Within optB88-vdW//r2SCAN+rVV10, the reaction AlMe3 → AlC2H6* + CH3* (AlMe3 = trimethylaluminium) on amorphous SiO2 with 4.1 OH/nm² (A = 1.45 nm² per cell) (remark: r2SCAN+rVV10 missed its lab check on barriers; one patch of a glass that a learned potential made; the slab has a lower form) is found to have an activation barrier from the adsorbed state of 2.67 eV and a transition-state energy relative to the separated reactants of 1.59 eV.

Within r2SCAN+rVV10, the reaction O-H* + HfCl4 → O-HfCl3* + HCl (first ligand exchange) on Si(111), with one OH on each top Si atom (A = 1.15 nm² per surface cell) (remark: this method missed its lab check on barriers; the saddle covers only part of the step) is found to have an activation energy from the adsorbed state of 0.29 eV, a transition-state energy relative to the separated reactants of -0.87 eV, a reverse reaction barrier measured from an intermediate of 0.36 eV and a max(E_j − E_i) over all states i and later states j of the reaction path, including the desorbed state of 0.29 eV.